First-principles data

## Co4Ag3Pd [R-3m]
EAM (force field) results
remark: doubtful: the cell and its end members may not have kept one structure
mixing energy relative to CoAg and CoPd in the R-3m structure: 17.11 meV per atom